HSE06 + one-dimensional multiphonon theory predicts that the Li interstitial in monoclinic hafnium oxide (net spin 0 μB at charge +1 and 1 μB at charge 0) (remark: one charge is never the lowest (negative U); from an extrapolated curve; near or past the s-wave limit, so it only shows fast capture; such values missed their lab check badly, and real capture can be far faster) has a direct multiphonon electron capture cross-section at 300 K, charge state +1 of 8.5e-14 cm², a direct multiphonon electron capture cross-section at 150 K, charge state +1 of 7.5e-14 cm², a direct multiphonon electron capture cross-section at 450 K, charge state +1 of 9.4e-14 cm², an electron trapping coefficient at 300 K via direct multiphonon emission, trap charge state +1 prior to capture of 7.9e-07 cm³/s and a local Arrhenius activation energy of the electron-capture cross-section σn at about 300 K, trap charge +1 before capture of 0.01 eV.